Calculated properties

Formula & Space group & Functional & Result & experiment \\
\hline
Ti3TaN2 & Imm2 & DFT-r2SCAN & enthalpy of formation -1.31 eV/atom & - \\
Nb2RuMo4 & R3m & SevenNet-l3i5 (machine-learned potential) & V/N 16.2 Å³ per atom & - \\
Li4AuI2Cl & P2/m & PBEsol+D3 & calculated bandgap 1.33 eV & - \\
D022 titanium trialuminide & - & DFT (LDA) & enthalpy of formation -0.43 eV/atom & formation enthalpy = -34 kcal/mol \\